Computed values

Within DFT-PBEsol, the band of the antisymmetric deformation of CH3 bonded to C (mixed with the bend of CH bonded to two C and Ru; 2 modes per cell) at the reacting site after the step Ru(EtCp)2 → C14H17Ru* + H* (Ru(EtCp)2 dissociates at a C-H bond of an ethyl's CH3) on Ir(111) with fcc-site O at one-quarter-monolayer coverage in a (2×2) arrangement (1.0 nm² cell) (remark: such values missed their lab check in r2SCAN+rVV10; the product may have lower forms) is found to have an intensity-weighted ⟨ν̃_harm⟩ of 1417 cm-1. Within DFT (r2SCAN), the carbon-titanium pair (CO–TiZr) in monoclinic ZrO2 (P2_1/c) (charge +4, at a 3-fold site of O, C1 symmetry, local vibrational mode: the 2nd highest of 2, mainly a stretch of O-C) (remark: its lab check passed, but had no case like this; the structure may be metastable in r2SCAN) is found to have a harmonic vibrational frequency of 1299 cm-1, a harmonic vibrational wavenumber after ¹²C → ¹³C isotopic substitution of the defect's C of 1266 cm-1 and a harmonic wavenumber after ¹⁶O → ¹⁸O isotopic substitution of one oxygen atom 1.30 Å from the defect's carbon of 1274 cm-1. The band of the C-H stretch of CH3 bonded to two Mo and Pt (the 3rd highest in wavenumber of 3 such; one mode per cell) at the reacting site after the step Pt(MeCp)Me3 → Pt(MeCp)Me2* + Me* on bare Mo(110) (1.1 nm² cell) was studied in rev-vdW-DF2 (remark: such values missed their lab check in r2SCAN+rVV10; other bonds also changed, which the equation doesn't show; the product may have lower forms), where its harmonic frequency equals 2161 cm-1. Within rev-vdW-DF2, the band of the antisymmetric Ti-O stretch of OH bonded to three Ti (mixed with the antisymmetric Ti-O stretch of O bonded to Mo and three Ti; 5 modes per cell) at the reacting site after the step O-H* + MoO2Cl2 → O-MoO2Cl* + HCl on TiN(111) with one monolayer of O continuing the lattice at the next N sites, every third O carrying H (0.9 nm² cell) (remark: such values missed their lab check in r2SCAN+rVV10; an idealized termination; the product may have lower forms; less sure, as it couples to atoms that were held) is found to have an intensity-weighted ⟨ν̃_harm⟩ of 354 cm-1. Within r2SCAN+rVV10, the band of the O-H stretch of hydrogen-bonded OH bonded to Si (the highest in wavenumber of 4 such; one mode per cell) at the reacting site before the step Si-O-H* + HfCl4 → Si-O-HfCl3* + HCl (earlier: SiCl4 binds at O-H and loses Cl as HCl, then H2O replaces the grafted group's Cl with OH, releasing HCl (three times)) on hydroxylated (101) face of α-cristobalite SiO2 with 4.9 OH nm⁻² present as single silanols (1.6 nm² cell) (remark: such values missed their lab check in r2SCAN+rVV10) is found to have a harmonic frequency of 3657 cm-1 and a harmonic frequency with H replaced by D of 2663 cm-1. The band of the umbrella of CH3 bonded to Al (one mode per cell) at the reacting site before the step AlMe2* → AlMe* + Me* (earlier: AlMe3 monomer dissociates at its bond to Me) on adsorbate-free Ru(0001) (1.0 nm² cell) was studied in rev-vdW-DF2 (remark: such values missed their lab check in r2SCAN+rVV10; one Me had left the Al atom beforehand, which the equation doesn't show; other bonds also changed, which the equation doesn't show), where its harmonic frequency equals 1154 cm-1. Within DFT-PBEsol, the band of the bend of OH bonded to three La (mixed with the bend of OH bonded to two La; the 3rd highest in wavenumber of 3 such; 5 modes per cell) at the reacting site before the step O-H* + MoO2Cl2 → O-MoO2Cl* + HCl on hydroxylated hexagonal La2O3(0001) surface with 10.0 OH/nm² (1.2 nm² cell) (remark: such values missed their lab check in r2SCAN+rVV10; one of several forms of this termination; less sure, as it couples to atoms that were held) is found to have an intensity-weighted ⟨ν̃_harm⟩ of 551 cm-1. The carbon-oxygen pair (C_i–O_i) in 4H-SiC (4H polytype, charge -2, C1 symmetry, local vibrational mode: the highest of 4 found about its light atoms) was studied in RPBE at r2SCAN's lattice, where its harmonic vibrational frequency equals 1316 cm-1.